| Compound | Space group | Case | Functional | Ionization potential [eV] |
|---|---|---|---|---|
| MgSiPAs(010) slab | Cc, No. 9 | 4.1 Å film | DFT (r2SCAN) | 5.7 |
| Y2SSeH2(11-20) slab | P-3m1, No. 164 | 9.4 Å film | SG4 | 4.7 |
| GeSi4(101) slab | I41/amd, No. 141 | 11.5 Å film, hydrogen-capped | DFT (r2SCAN) | 4.7 |
| ZnKP(11-20) slab | P63/mmc, No. 194 | 4.0 Å film | hybrid DFT (HSE06) | 3.2 |
| LiBa2AgP2 | P-6m2 | (11-20) surface, 11.1 Å film | DFT-PBEsol | 3.2 |
| Sc2CS(11-20) slab | P63/mmc, No. 194 | 5.1 Å film | r2SCAN+rVV10 | 4.1 |
| Al4InSb5(100) slab | I-4m2, No. 119 | 6.6 Å film | HISS+SOC | 5.3 |
| Ta2AlScO8(100) slab | Cmmm, No. 65 | 9.7 Å film | DFT (r2SCAN) | 6.3 |
| In2SrN2(11-20) slab | P63/mmc, No. 194 | 3.5 Å film | hybrid DFT (HSE06) | 3.3 |
| FeAsTe | P21/c | (010) surface, 9.1 Å film | DFT (r2SCAN) | 5.2 |
| ZnCu2Sr2O2S2(100) slab | I4/mmm, No. 139 | 4.0 Å film | MS-PBEl | 1.9 |
| alpha-GaBr2(001) slab | - | 10.0 Å film | WC | 6.4 |
| Ag2CaSiSe4(100) slab | I222, No. 23 | 7.0 Å film | HISS | 6.4 |
| Sc2SiSe(11-20) slab | R-3m, No. 166 | 3.8 Å film | vdW-DF2 | 4.3 |
| LiCdI3 | C2/m | sheet, 2 layers | DFT (LDA) | 6.4 |
| Si3CSn2(010) slab | Cm, No. 8 | 3.8 Å film | hybrid DFT (HSE06) | 5.1 |
| YHSe2 | P21/m, No. 11 | atomically thin sheet, 2 layers | rVV10 | 6.0 |
| MgSrH4(010) slab | Cmc21, No. 36 | 19.9 Å film | r2SCAN+rVV10 | 5.1 |
| MgRb2HF3(100) slab | Immm, No. 71 | 4.0 Å film | r2SCAN+rVV10 | 4.6 |
| SnSrS2(010) slab | P21/m, No. 11 | 6.2 Å film | EV93 | 4.0 |
| YI3 | R-3, No. 148 | atomically thin sheet, 1 layer | r2SCAN+D3(BJ) | 6.8 |
| AgPt2Te3(0001) slab | P-3m1, No. 164 | 5.2 Å film | DFT-PBEsol | 4.7 |
| KRhSe2 | P-3m1 | (10-10) surface, 16.5 Å film | DFT (r2SCAN) | 3.7 |
| Na3Ba3As2Bi(10-10) slab | P-62m, No. 189 | 7.1 Å film | hybrid DFT (HSE06) | 2.4 |